Calculated properties

Within r²SCAN+U, Sr3NiFe2O9 (space group P-3m1) is found to have a net magnetization of 0.56 μB/atom.
Within DFT-r2SCAN, BaInF5 (space group Immm) is found to have an abs(CQ) for In of 177 MHz and a highest In NQR frequency of 27.4 MHz.